Simulation summary

Crystal	Space group	System	Theory	V/N [Å3/atom]
rhombohedral Au4W	R-3m	-	PET-OMat-S (machine-learned potential)	17.4
tetragonal ordered Ga0.25Al0.75N	P-4m2	-3.6% biaxial strain parallel to (001)	PBEsol	10.3